Computed values

## bare TiSi₂ (001) substrate (C54 phase), N atom (bonded to 2 C and Ta, and to Ti of the surface; one of 2 alike) of intact adsorbed Ta(NtBu)(NEt2)3, coverage 0.64 × 10¹⁴ cm⁻²
r2SCAN+rVV10 results
remark: the thin slab distorts; the surface is metastable, as it has a lower form; partly dissociated, with a bond stretched by over 18%; at best metastable, as a reacted form is lower; a bond of the surface opens
N-C bond distance: 1.49 Å
N-Ta bond distance: 2.40 Å
distance from adsorbate N to the bonded surface Ti atom: 2.09 Å
height z (z = 0 at the top heavy atom of the adsorbate-free surface): 2.3 Å

## bare Pd(111), N atom (bonded to 2 C and Si, and to Pd of the surface) of intact adsorbed SiMe3(NMe2), coverage 0.95 per nm²
r2SCAN+rVV10 results
N-C bond distance: 1.48 Å
N-Si bond distance: 1.82 Å
distance from adsorbate N to the bonded surface Pd atom: 2.28 Å
height z (z = 0 at the top heavy atom of the adsorbate-free surface): 2.5 Å